DFT results

1. Ir3Pt (Pm-3m): DFT (r2SCAN) net spin moment 0.00 μB/atom
2. EuPb2Sb2 (P-3m1): r2SCAN+rVV10 ρ 7.74 g cm⁻³, cohesive energy per atom 3.36 eV atom⁻¹, density of states at the Fermi level 0.118 per eV per atom
3. Cu3K3S2Se (Cmcm): hybrid DFT (HSE06) computed smallest direct gap 1.63 eV
4. AlSbO4 (Cmmm): optB86b-vdW ρ 5.65 g cm⁻³, decomposition energy (negative if stable) 5 meV atom⁻¹
5. CuGaO2, doped with 10^20.45 cm⁻³ Mg, grown at 950 °C with anion share 0.66 and copper share 1: our DFT code (r2SCAN) (remark: a lower limit) log₁₀(solubility/cm⁻³) 21.50
6. Au(100)|NiO|MgO at −0.5% strain: our DFT code (PBE) work function W 3.43 eV, ΔE_ord 151 meV, film force per width F/w 1.90 N/m, ideal work of separation 0.564 J m-2
7. BNa2O3Rb (Pmmn): r2SCAN+U ΔSCF Eu(II) luminescence Stokes shift 0.54 eV
8. (001) PPt5Sb surface (P4/mmm): RPBE adsorption energy of atomic hydrogen at the GGA-RPBE level -0.49 eV
9. orthorhombic MgN2Si: DFT (r2SCAN) net spin moment 0.00 μB/atom
10. Ga3SnZr2 (Pmma): DFT (r2SCAN) ρ 7.41 g cm⁻³, decomposition energy (negative if stable) 39 meV atom⁻¹, cohesive energy per atom 4.40 eV atom⁻¹, density of states at the Fermi level 0.32 per eV per atom
11. 7 um, 1E16/cm3 doped 3C-AlGaN2 drift region: VASP (PBE) breakdown voltage 1280 V, log10 tunnel current at BV -5.66 A/cm², electric field for an electron ionisation coefficient of 10⁴ cm⁻¹ 3.42 MV/cm, electron drift speed at breakdown 1.03 10⁷ cm/s, minimum hole energy for impact ionisation 3.81 eV
12. BaCaH6Li2 (P4/mmm): DFT (r2SCAN) volume 11.1 Å³/atom